First-principles data

Q: What does rev-vdW-DF2//r2SCAN+rVV10 give for the reaction HfCl4 → HfCl3* + Cl* at a full inhibitor layer of HCOOH (bound by HCOOH → CHO2* + ½ H2; 7.6 per nm²) on bare Ru(0001) surface (1.57 nm² cell) (remark: not checked against measurements; the inhibitors move aside, over an unknown barrier)?
A: The ΔE_rxn (separated reactants → adsorbed products) is -0.18 eV.

Q: What does non-spin-polarized r2SCAN+rVV10//rev-vdW-DF2 in VASP give for AlH(CH3)Cl* → AlHCl* + CH3* on Al3Ti(110) (remark: the same calculation in rev-vdW-DF2 missed its lab check; these minima needn't be the lowest)?
A: The forward barrier height from the neighboring reactant-side minimum to the saddle point is 0.613 eV and the reverse barrier from the local minimum just after the transition state is 0.168 eV.

Q: What does r2SCAN+rVV10 give for the reaction Ru(tmm)(CO)3 → Ru(tmm)(CO)2* + CO* (Ru(tmm)(CO)3 = tricarbonyl(trimethylenemethane)ruthenium) at a full inhibitor layer of hexafluoroacetylacetone (enol) (bound by Hhfac → C5HO2F6* + ½ H2; 2.8 per nm²), less one molecule per cell, on clean (100)-oriented TiN surface (1.78 nm² cell) (remark: its electronic state is in doubt; the inhibitors move aside, over an unknown barrier)?
A: The Ru–C distance of the forming or breaking bond in the activated complex is 2.44 angstrom and the C–Ti distance of the forming or breaking bond in the activated complex is 3.51 angstrom.

Q: What does optB88-vdW//rev-vdW-DF2 give for the reaction Si2H6* → 2 SiH3* on Si-terminated CoSi2(111) precovered with 1.8 PF3 per nm² (1.12 nm² cell) (remark: the same calculation in rev-vdW-DF2 missed its lab check on clean surfaces' barriers)?
A: The ETS − EIS, with the adsorbed reactant as initial state is 0.92 eV, the Ea,rev (from separately adsorbed products) is 2.02 eV, the energy of the activated complex relative to the reactant in the gas phase is 0.39 eV and the change in apparent activation energy relative to the clean surface, both measured from the gas phase is -0.05 eV.

Q: What does BEEF-vdW on rescaled rev-vdW-DF2 geometries give for Zr in place of one Mo atom 1.1 Å below the Si-terminated tetragonal MoSi2(112) surface (remark: the same calculation in rev-vdW-DF2 missed its lab check on pure metals)?
A: The Zr-for-Mo substitution energy vs. solid zirconium and molybdenum is 0.32 eV and the segregation energy E_seg with respect to the same type of site at a depth of 5.0 Å (negative if this site is favoured) is -0.89 eV.

Q: What does r2SCAN+rVV10 give for the reaction PCl3 → PCl2* + Cl* on Ge(100)-2×1:H, with a single H on every dimer atom (1.28 nm² cell) (remark: not checked against measurements; other bonds change too)?
A: The ΔE_rxn (separated reactants → adsorbed products) is 0.16 eV.

Task: estimate the CCSD(T)//ωB97X-D3(BJ) result for gaseous NHCl (name: chlorohydridonitrogen) (remark: not checked against measurements; spin-contaminated).
Answer: vertical ionization potential 10.63 eV

Q: What does r²SCAN give for Ge(Si)-V(C) in 4H-silicon carbide (4H polytype, charge +2, on the C site with 4 Si at 1.89 Å and the Si site with 4 C at 1.89 to 1.90 Å, atom: C with 3 Si at 1.87 to 1.91 Å and 1 Ge at 1.95 Å, 2.0 Å from the defect) (remark: the vacancy's electrons may be shared out unevenly)?
A: The ground-state q_Bader(C) is -2.40 e and the change in C Bader charge relative to the perfect crystal is 0.37 e.